Calculated properties

Calculations on a surface Hf atom (bonded to 6 O; 1.7 Å below the adsorbate-free surface's top heavy atom) beside adsorbed atomic O on aminated monoclinic HfO2(001) (bridging NH2: 3.8 nm⁻², bridging OH: 3.8 nm⁻²) (coverage 0.95 per nm²) with r2SCAN ΔSCF on r2SCAN+rVV10 geometries (remark: its lab check passed, but had no case like this; the surface is metastable, as it has a lower form; at best metastable, as a reacted form is lower; a bond of the surface opens; less sure for a transition metal in a compound) yield a Hf 4f7/2 BE shift from the substrate signal of 0.09 eV, a Hf 4f7/2 XPS shift due to initial-state effects, measured from the substrate's own peak of -0.07 eV and a final-state contribution to the Hf 4f7/2 core-level shift relative to the substrate peak of 0.16 eV.